Calculated properties

compound & symmetry & functional & result & observed \\
\hline
W$_4$ZnCu$_3$O$_{16}$ & P1 & r2SCAN+U & mass per unit volume 7.79 g/cc; energy relative to competing phases 3 meV atom⁻¹ & - \\
VCs$_2$F$_5$ & P4/mmm & r²SCAN & mass per unit volume 3.87 g/cc; energy relative to competing phases -25 meV atom⁻¹ & - \\
Zr9W4Fe & P63/mmc & r²SCAN & mass per unit volume 9.41 g/cc; energy relative to competing phases 72 meV atom⁻¹; cohesive energy 6.27 eV atom⁻¹; electronic DOS g(E$_F$) 0.95 per eV per atom & - \\
B20 NiSi & P213 & GGA-PBEsol & mass per unit volume 6.46 g/cc; energy relative to competing phases 90 meV atom⁻¹; electronic DOS g(E$_F$) 0.32 per eV per atom & NiSi (orthorhombic, Pnma): density 5.97 g/cm³ (calculated from X-ray lattice constants) \\
Au3Tl2Te2 & I213 & r2SCAN+rVV10 & mass per unit volume 10.73 g/cc; energy relative to competing phases 25 meV atom⁻¹; cohesive energy 3.18 eV atom⁻¹; electronic DOS g(E$_F$) 0.24 per eV per atom & - \\
TiMnSe$_4$ & P2/m & r²SCAN & mass per unit volume 5.07 g/cc; energy relative to competing phases 25 meV atom⁻¹; cohesive energy 3.97 eV atom⁻¹; electronic DOS g(E$_F$) 0.27 per eV per atom & - \\
AgAsO$_2$ & C2 & r²SCAN & mass per unit volume 5.35 g/cc; energy relative to competing phases 53 meV atom⁻¹; cohesive energy 3.74 eV atom⁻¹ & - \\
AlIn$_2$As$_3$ & Imm2 & r2SCAN+rVV10 & mass per unit volume 5.10 g/cc; energy relative to competing phases 5 meV atom⁻¹; cohesive energy 3.47 eV atom⁻¹ & - \\
Cu$_3$Ge & Pm$\bar{3}$m & r²SCAN & mass per unit volume 8.82 g/cc; energy relative to competing phases 34 meV atom⁻¹; cohesive energy 3.86 eV atom⁻¹; electronic DOS g(E$_F$) 0.30 per eV per atom & - \\
Pb$_2$TeS & R$\bar{3}$m & r²SCAN & mass per unit volume 7.81 g/cc; energy relative to competing phases 24 meV atom⁻¹; cohesive energy 3.28 eV atom⁻¹ & - \\
Sb$_2$OSe$_2$ & P4/nmm & vdW-DF-cx & mass per unit volume 6.32 g/cc; energy relative to competing phases 56 meV atom⁻¹; electronic DOS g(E$_F$) 0.01 per eV per atom & - \\
monoclinic WZnSr$_2$O$_6$ & - & r²SCAN & mass per unit volume 6.92 g/cc; energy relative to competing phases -5 meV atom⁻¹; cohesive energy 5.72 eV atom⁻¹ & - \\
chalcopyrite AgAlSe2 & I-42d & r2SCAN+rVV10 & mass per unit volume 5.01 g/cc; energy relative to competing phases -40 meV atom⁻¹; cohesive energy 3.79 eV atom⁻¹ & density 5.07 g/cm³ (chalcopyrite, X-ray) \\
Al$_3$ZnY$_2$ & R$\bar{3}$m & r²SCAN & mass per unit volume 4.53 g/cc; energy relative to competing phases 15 meV atom⁻¹; cohesive energy 3.96 eV atom⁻¹; electronic DOS g(E$_F$) 0.61 per eV per atom & - \\
InHf$_2$C MAX phase & - & r2SCAN+rVV10 & mass per unit volume 11.54 g/cc; energy relative to competing phases -34 meV atom⁻¹; cohesive energy 6.77 eV atom⁻¹; electronic DOS g(E$_F$) 0.23 per eV per atom & density 11.57 g/cm³ (theoretical density from lattice parameters) \\
Ta$_2$NaRbO$_6$ & Fm$\bar{3}$m & r2SCAN+rVV10 & mass per unit volume 7.44 g/cc; energy relative to competing phases 26 meV atom⁻¹; cohesive energy 6.44 eV atom⁻¹ & - \\
Mn$_3$LiO$_6$ & C2/c & r²SCAN & mass per unit volume 4.36 g/cc; energy relative to competing phases 31 meV atom⁻¹; cohesive energy 4.92 eV atom⁻¹ & - \\
Y$_2$O$_2$Se & P$\bar{3}$m1 & r²SCAN & mass per unit volume 5.54 g/cc; energy relative to competing phases -86 meV atom⁻¹; cohesive energy 6.70 eV atom⁻¹ & - \\
SnRuGd & P$\bar{6}$2m & r²SCAN & mass per unit volume 9.81 g/cc; energy relative to competing phases 65 meV atom⁻¹; cohesive energy 5.04 eV atom⁻¹; electronic DOS g(E$_F$) 0.70 per eV per atom & - \\
AlZn$_3$Zr$_2$ & R$\bar{3}$m & GGA-PBEsol & mass per unit volume 6.86 g/cc; energy relative to competing phases -1 meV atom⁻¹; electronic DOS g(E$_F$) 0.88 per eV per atom & - \\
YUB8 & Cmmm & r²SCAN & mass per unit volume 6.78 g/cc; energy relative to competing phases 11 meV atom⁻¹; cohesive energy 6.51 eV atom⁻¹; electronic DOS g(E$_F$) 0.19 per eV per atom & - \\
V5Mo & P-3m1 & r²SCAN & mass per unit volume 7.05 g/cc; energy relative to competing phases 3 meV atom⁻¹; cohesive energy 4.89 eV atom⁻¹; electronic DOS g(E$_F$) 1.12 per eV per atom & - \\
MgCd7O8 & P3m1 & r²SCAN & mass per unit volume 6.23 g/cc; energy relative to competing phases 89 meV atom⁻¹; cohesive energy 3.38 eV atom⁻¹ & - \\
Ni$_5$SrP$_2$ & Immm & r²SCAN & mass per unit volume 6.77 g/cc; energy relative to competing phases 44 meV atom⁻¹; cohesive energy 4.55 eV atom⁻¹; electronic DOS g(E$_F$) 0.67 per eV per atom & - \\